Simulation summary

Compound & Symmetry & Method & Remark & Result \\
\hline
orthorhombic ordered AlP$_{0.75}$As$_{0.25}$ & Amm2 & hybrid DFT (HSE06) & - & computed E$_g$ 2.1 eV \\
tetragonal hafnium silicon selenide (HfSiSe) & P4/nmm & DFT (PBEsol) & doubtful & Voigt–Reuss–Hill shear modulus 87.24 GPa; E$_{VRH}$ 213.8 GPa; elastic tensor component C$_{11}$ 229.5 GPa; elastic tensor component C$_{12}$ 88.31 GPa; ν$_{VRH}$ 0.225; aggregate compressional wave velocity V$_P$ 5.224 km s⁻¹ \\